Simulation summary

* Cu (space group Fm-3m), adsorbed atomic N on the (111) surface, unreconstructed, with the B step (close-packed, with a triangular microfacet), on the vicinal (332) surface with terraces 11.7 Å wide, one N per 7.6 Å of step, with N at the step, in an fcc hollow, bonded to 2 Cu of the step's edge and 1 Cu of the terrace: DFT (PBEsol) (remark: not checked against measurements) E − E(most stable terrace site) -0.27 eV
* elemental silver (space group Fm$\bar{3}$m, no. 225), atomic chlorine adsorbed on the (111) surface, unreconstructed, with the A step (close-packed, with a square microfacet), on the vicinal (557) surface with terraces 14.1 Å wide, one Cl per 8.6 Å of step, with Cl at the step, in an fcc hollow, bonded to 1 Ag of the step's edge and 2 Ag of the terrace: DFT (PBEsol) (remark: not checked against measurements) E − E(most stable terrace site) -0.03 eV
* Pt (space group Fm-3m), adsorbed atomic O on the (111) surface, unreconstructed, with the B step (close-packed, with a triangular microfacet), on the vicinal (332) surface with terraces 12.8 Å wide, one O per 8.3 Å of step, with O at the step, in an fcc hollow, bonded to 2 Pt of the step's edge and 1 Pt of the terrace: DFT (PBEsol) (remark: not checked against measurements) E − E(most stable terrace site) -0.27 eV